[HSE06 on r2SCAN+rVV10 geometries] unsupported 6-cation-layer HfO2 (010) slab cleaved from the monoclinic P21/c phase, with 1 HF taken up on each face per 26 Å² cell (remark: not checked against measurements): surface energy (mean of both faces, relative to the crystal and free HF at 0 K) = 0.34 J/m2, energy relative to the bulk monoclinic (P21/c) phase and free HF at 0 K = 93.9 meV per cation, energy change from the bare film (per HF taken up, negative if favorable) = -1.790 eV
[LDA on r2SCAN+rVV10 geometries] a free-standing (-111) film of 2 cation layers cut from monoclinic (P21/c) ZrO2, bare (remark: not checked against measurements): surface energy (mean of both faces) = 1.27 J/m2, energy relative to the bulk monoclinic (P21/c) phase = 877.4 meV per cation, magnitude of the difference between its faces' vacuum levels = 0.00 eV
[one-shot HSE06 on r2SCAN+rVV10 orbitals and geometries] freestanding Hf0.5Zr0.5O2 membrane with (001) faces and 6 cation layers, derived from the antipolar orthorhombic Pbca polymorph, indexed on a 10.0 × 5.2 × 5.1 Å cell, Hf and Zr in alternate planes, with 5 H2O taken up on each face per 53 Å² cell (remark: the same calculation in r2SCAN+rVV10 missed its lab check): surface energy (mean of both faces, relative to the crystal and free H2O at 0 K) = -0.25 J/m2, energy change from the bare film (per H2O taken up, negative if favorable) = -1.312 eV